First-principles data

4H-CSi (space group P6₃mc, No. 186), Re dopant on a Si site, 4H, charge +1, S = 1, quasi-cubic Si site, approx. C_3v symmetry
functional: HSE06
total net spin on carbon atoms: 0.26 electrons
total net spin on rhenium atoms: 1.43 electrons
total net spin on silicon atoms: 0.30 electrons